We ran r2SCAN + one-dimensional multiphonon theory with HSE06 coupling on an Ag-for-Zn substitution (Ag_Zn) in ZnSe (N↑ − N↓ equivalent to 1 μB at q = 0 and 0 μB at q = -1) (remark: from an extrapolated curve; such values missed their lab check badly, and real capture can be far faster) and found that its direct multiphonon hole capture cross-section at 300 K, charge state -1 is 2.2e-14 cm².
When C on O's site in monoclinic ZrO2 (P21/c) (on the O site with 4 Zr neighbours at a mean 2.21 Å, net spin 1 μB at charge -1 and 0 μB at charge -2) is calculated with DD-r2SCAN + one-dimensional multiphonon theory with HSE06 coupling (remark: one charge is never the lowest (negative U); such values missed their lab check badly, and real capture can be far faster), the direct multiphonon electron capture cross-section at 300 K, charge state -1 is 3.4e-24 cm².